Simulation summary

Within r²SCAN+U, Mn3O2F4 [C2] is found to have a ⟨V_Bader⟩(Mn) of 8.7 Å3, a ⟨V_Bader⟩(O) of 13.7 Å3 and a ⟨V_Bader⟩(F) of 13.1 Å3.
Sr2BiF2 [I4/mmm] was studied in r2SCAN, where its real part of the dielectric function at 633 nm equals -0.45 and its Im(ε) at 633 nm equals 0.28.